Simulation summary

| Crystal | Symmetry | System | Functional | Remark | Result |
|---|---|---|---|---|---|
| wurtzite-phase ZnO(10-10) after fluorination, at 11.9 F per nm² | - | etch step HF(g) → F (on 3 Zn) + H (on 1 O), with the surface's O-Zn parted (HF splitting its H-F bond, starting over Zn and O), 1.34 nm² surface cell | r2SCAN+rVV10 | the saddle covers only a later part of the step; the surface is metastable, as it has a lower form | F-H distance at the transition state (a bond that the reaction breaks) 1.39 Å |
| conversion of adsorbed Mo((CH3)3CN)2(N(CH3)2)2 into Mo((CH3)3CN)2(CH3NCH2)(N(CH3)2) and an H atom, both adsorbed, on molybdenum (110) precovered by 14.3 Si atoms per square nanometre | - | surface cell area 1.75 nm² | harmonic transition-state theory on RPBE//rev-vdW-DF2 | an adsorbed state may be short-lived; the reactant is unbound in this method, so this means little | log10 of the forward rate constant in s⁻¹ (200 °C) -4.9; log10 of the forward rate constant in s⁻¹ (300 °C) -1.8; log10 of the forward rate constant in s⁻¹ (400 °C) 0.5 |
| reaction cyclo[C(CH3)(SiI3)CHCHCHCH]* → cyclo[C(CH3)(SiI2)CHCHCHCH]* + I* on Si-terminated ZrSi2(021) (axes c < a < b) | - | - | harmonic transition-state theory on optB88-vdW//rev-vdW-DF2 | the same calculation in rev-vdW-DF2 missed its lab check on barriers | log10 of the forward rate constant in s⁻¹ (200 °C) 10.5; log10 of the forward rate constant in s⁻¹ (300 °C) 10.9; log10 of the forward rate constant in s⁻¹ (400 °C) 11.2; log10 of the backward rate constant in s⁻¹ (300 °C, per site at unit coverages) -1.2; log10 of the reaction probability per collision from the gas (300 °C) 0.0 |
| alpha-cristobalite SiO2 (101) surface carrying 4.9 × 10¹⁴ single silanols/cm² | - | band of the O-H stretch of weakly hydrogen-bonded OH bonded to Mo and Si (one mode per cell) at the reacting site after the step O-MoOCl3* + H → O-MoOCl2* + HCl (earlier: MoOCl4 binds at O-H and loses Cl as HCl), cell area 1.6 nm² | PBEsol | not checked against measurements; the product may have lower forms | infrared intensity (per cell, field normal to the surface) 1.8 km/mol |
| B interstitial in a-Ta39Al14N47 | - | relaxation started from the biggest holes in the network, averaged over sites | r2SCAN | a learned potential made the glass | Bader charge of B (at the easiest hop's saddle) -0.30 e; Bader volume of B (at the easiest hop's saddle) 9.1 Å³; magnetic moment of B (at the easiest hop's saddle) 0 μB; distance from B to its nearest atom (at the easiest hop's saddle) 1.64 Å |
| Ni2Al3 | P-3m1 | dissolved Cu, rich limits set by the pure elements or spontaneous vacancies, ignoring other compounds | r2SCAN | this method missed its lab check | equilibrium activation energy of diffusion by Ni vacancies, from its most stable site (Ni-rich) 5.34 eV; equilibrium activation energy of diffusion by Ni vacancies, from its most stable site (Al-rich) 3.32 eV |
| adsorbate-free Co(0001) | - | surface Co atom (bonded to 9 Co, and to 2 C of the adsorbate; 0.3 Å above the adsorbate-free surface's top heavy atom) beside the adsorbed product of the step W(CO)5* → W(CO)4* + CO* (earlier: W(CO)6 dissociates at its bond to CO), adsorbed at an areal density of 1.19/nm² | r2SCAN ΔSCF on r2SCAN+rVV10 geometries | its lab check passed, but had no case like this; the product may have lower forms; about the mean of a spin-split line | core-level Co 2p3/2 binding-energy shift (relative to the substrate's own line) 0.24 eV; initial-state part of the Co 2p3/2 shift (relative to the substrate's own line) -0.10 eV; final-state (screening) part of the Co 2p3/2 shift (relative to the substrate's own line) 0.34 eV |
| rhombohedral barium metatitanate | - | Au at an interstitial site | r2SCAN | - | Bader charge of the Au atom (defect charge +3) 1.05 e; Bader charge of the Au atom (defect charge +1) 0.39 e |